{"compound": "cubic zinc telluride", "system": "Si_Zn, charge state 0, off-center Si resembling a vacancy-interstitial pair, defect density 1e20 cm⁻³", "method": "HSE06 (partly with r2SCAN force constants) + T-matrix and Boltzmann transport", "remark": "the same calculation in r2SCAN missed its lab check", "avg. phonon-defect scattering rate (ΔM only, f = 0.5 THz) [ns⁻¹]": 0.0080, "avg. phonon-defect scattering rate (ΔM only, f = 1 THz) [ns⁻¹]": 0.19, "avg. phonon-defect scattering rate (ΔM only, f = 1.5 THz) [ns⁻¹]": 2.4, "avg. phonon-defect scattering rate (ΔM only, f = 2 THz) [ns⁻¹]": 10}
{"compound": "beta-silicon nitride", "system": "K_Si, q = -3, K relaxed off-site to a vacancy–interstitial-like geometry, no electron–phonon scattering, defect density 1e20 cm⁻³", "method": "PBEsol (partly with r2SCAN force constants) + T-matrix and Boltzmann transport", "remark": "the same calculation in r2SCAN missed its lab check on dopants that give free carriers; this method makes the pure crystal's conductivity far too high; rough, as a distortion around the defect is nearly unstable", "avg. phonon-defect scattering rate (ΔM only, f = 2 THz) [ns⁻¹]": 0.025, "avg. phonon-defect scattering rate (ΔM only, f = 3 THz) [ns⁻¹]": 0.16, "avg. phonon-defect scattering rate (ΔM only, f = 4 THz) [ns⁻¹]": 0.42, "avg. phonon-defect scattering rate (ΔM only, f = 6 THz) [ns⁻¹]": 3.7, "avg. phonon-defect scattering rate (ΔM only, f = 8 THz) [ns⁻¹]": 8.5, "avg. phonon-defect scattering rate (ΔM only, f = 12 THz) [ns⁻¹]": 9.9}